Computed values

- ligand redistribution ReF6(g) + SiH2Cl2(g) → ReHF5(g) + SiHCl2F(g): PW6B95-D3(BJ)//ωB97X-D3(BJ) (remark: not checked against measurements; strong spin-orbit coupling is left out) activation enthalpy at 298 K (from separated reactants, doublet path) 69.8 kJ/mol
- gas-phase abstraction reaction of O atoms with Sn(CH3)4 to give Sn(CH2)(CH3)3 and OH: PBE0-D3(BJ)//ωB97X-D3(BJ) (remark: the same calculation in ωB97M-V missed its lab check on activation energies) activation enthalpy at 298 K (from separated reactants, triplet path) -1.9 kJ/mol
- gas-phase proton-transfer reaction SiF4 + (CH3)2NNH2 → SiF3NHN(CH3)2 + HF: ωB97M-V//ωB97X-D3(BJ) (remark: this method missed its lab check on activation energies) activation enthalpy at 298 K (from separated reactants, singlet path) 98.4 kJ/mol
- gas-phase protolysis of the zirconium complex Zr(N(CH3)2)4 by CH3OH to give Zr(N(CH3)2)3(CH3O) + HN(CH3)2: PBE0-D3(BJ)//ωB97X-D3(BJ) (remark: the same calculation in ωB97M-V missed its lab check on activation energies) activation enthalpy at 298 K (from separated reactants, singlet path) -41.0 kJ/mol
- ligand redistribution SiH(CH3)3(g) + SiH4(g) → SiH2(CH3)2(g) + SiH3CH3(g): CCSD(T)//ωB97X-D3(BJ) (remark: not checked against measurements) activation enthalpy at 298 K (from separated reactants, singlet path) 296.1 kJ/mol
- the gas-phase protolysis Cu(dmap)2 + HN(CH3)2 → Cu(N(CH3)2)(dmap) + Hdmap, Hdmap: 1-dimethylamino-2-propanol, dmap: 1-dimethylamino-2-propoxide: PW6B95-D3(BJ)//ωB97X-D3(BJ) (remark: the same calculation in ωB97M-V missed its lab check on activation energies; the saddle lies below the separated products) activation enthalpy at 298 K (from separated reactants, doublet path) 41.8 kJ/mol
- gas-phase proton-transfer reaction In(CH3)I2 + HI → InI3 + CH4: PW6B95-D3(BJ)//ωB97X-D3(BJ) (remark: the same calculation in ωB97M-V missed its lab check on activation energies) activation enthalpy at 298 K (from separated reactants, singlet path) 45.8 kJ/mol
- the gas-phase protolysis Hf(OH)3I + H2O → Hf(OH)4 + HI: PBE0-D3(BJ)//ωB97X-D3(BJ) (remark: the same calculation in ωB97M-V missed its lab check on activation energies; the saddle lies below the separated products) activation enthalpy at 298 K (from separated reactants, singlet path) 17.3 kJ/mol